{"formula": "W₃S₂Se₂Te₂", "sg": "P3m1, No. 156", "xc": "PET-OMat-S+D3(BJ) (machine-learned potential)", "volume [Å³ per atom]": 21.0}
{"formula": "ordered Cs₂Tl₂Te₂Se₀.₅S₀.₅", "sg": "P1̄, No. 2", "case": "under biaxial strain of -2.25% in the (001) plane", "xc": "GAM", "volume [Å³ per atom]": 46.5}